Computed values

* Ti2CN [I41/amd], O trapped at a vacancy of N, O next to 6 Ti: r²SCAN d_min(O-Ti) 2.22 angstrom, off-center displacement of O from the vacancy at the nearest ideal N site 0.00 angstrom